Computed values

We ran r²SCAN+rVV10 on NH4SbO2 (P21/c) and found that its m_e* is 0.66 m_0.
We ran r²SCAN+U on tetragonal Sr3MnTiO7 (I4mm) and found that its avg. Bader vol. (Sr) is 15.8 Å3, its avg. Bader vol. (Mn) is 6.7 Å3, its avg. Bader vol. (Ti) is 6.5 Å3 and its avg. Bader vol. (O) is 12.8 Å3.
We ran DFT-r2SCAN on tetragonal Hf3FeAl12 (P4/mmm) and found that its single-crystal elastic constant C11 is 205 GPa, its single-crystal elastic constant C12 is 66.2 GPa, its single-crystal elastic constant C13 is 70.7 GPa, its single-crystal elastic constant C33 is 186 GPa, its single-crystal elastic constant C44 is 88.4 GPa and its single-crystal elastic constant C66 is 76.7 GPa.
When CsLiN2H4S2O6 (P-1) is calculated with r²SCAN with spin–orbit coupling, the spin splitting of the valence band is 0.00 meV, the valence-band spin-splitting coefficient α is 0.00 eV Å, the spin splitting of the conduction band is 0.00 meV and the SOC-induced spin-splitting parameter α (conduction band) is 0.00 eV Å.
When trigonal LiSrMoF6 (P312) is calculated with r²SCAN+U, the magnetic moment is 0.33 Bohr magnetons per atom.
When orthorhombic Ca2NiCu2 (Immm) is calculated with DFT-r2SCAN, the single-crystal elastic constant C44 is 17.7 GPa, the single-crystal elastic constant C55 is 14.6 GPa and the single-crystal elastic constant C66 is 48.0 GPa.
We ran r²SCAN+rVV10 on SrLaPd2Sb2 (P63/mmc) and found that its electronic DOS at the Fermi energy is 0.28 per eV per atom.
When tetragonal CoIrSi (P4/nmm) is calculated with DFT-r2SCAN, the Co spin moment magnitude (with SOC) is 1.39 μ_B, the Ir spin moment magnitude (with SOC) is 0.38 μ_B and the total spin moment (SOC included) is 1.68 μB per formula unit.
We ran r²SCAN+rVV10 on Cu2HgSnTe2Se2 (C2) and found that its Cu-3d N(E_F) per eV per Cu atom is 0.015, its Hg-5d N(E_F) per eV per Hg atom is 0.001, its Sn-5s N(E_F) per eV per Sn atom is 0.001, its Sn-5p N(E_F) per eV per Sn atom is 0.001, its Te-5s N(E_F) per eV per Te atom is 0.00 and its Te-5p N(E_F) per eV per Te atom is 0.014.
We ran DFT-r2SCAN on Ba2Sr2PdAu2 (C2/m) and found that its real part of the dielectric function at 633 nm is -3.6 and its Im(ε) at 633 nm is 8.5.
When orthorhombic PdPt14Ge (Cmmm) is calculated with DFT-r2SCAN, the per-atom electron population of the occupied Pd(4d) states is 9.2, the barycentre of the filled part of the Pd 4d band referenced to the Fermi energy is -3.03 eV, the per-atom electron population of the occupied Pt(5d) states is 8.9, the barycentre of the filled part of the Pt 5d band referenced to the Fermi energy is -3.35 eV, the per-atom electron population of the occupied Ge(4s) states is 1.5 and the barycentre of the filled part of the Ge 4s band referenced to the Fermi energy is -9.09 eV.
When KBr2F (P4/mmm) is calculated with r²SCAN+rVV10, the zz component of the K electric-field-gradient tensor in its principal axis system is 2.74 ×10²¹ V/m², the K quadrupolar asymmetry parameter η_Q is 0.00, the magnitude of e²qQ/h at the K site is 4.00 MHz, the highest NQR transition frequency for K is 2.00 MHz, the zz component of the Br electric-field-gradient tensor in its principal axis system is 100 ×10²¹ V/m² and the Br quadrupolar asymmetry parameter η_Q is 0.00.